Calculated properties

formula, case, theory, remark, quadrupole coupling C_Q of ¹⁷O [MHz]
amorphous InGaZnO4 of low density (5.24 g/cm³), "O atom (bonded to 2 Ga and 1 Zn; 3.10 Å from the defect) at interstitial H (charge -1; as a hydroxyl; nearest metals Zn at 2.4 Å, Zn at 2.4 Å, Ga at 2.6 Å, In at 2.9 Å and In at 3.5 Å)", LAK on r²SCAN geometries, "such values missed their lab check; a learned potential made the glass; it may ionize in a larger cell; metals trap two of the electrons, and in HSE06 such forms are almost never as stable as charge +1", 5.30